Simulation summary

## Zn3CdSrSe5 (space group P213)
r2SCAN+rVV10 results
modulus of elasticity in shear: 23 GPa
Young's modulus of elasticity: 59 GPa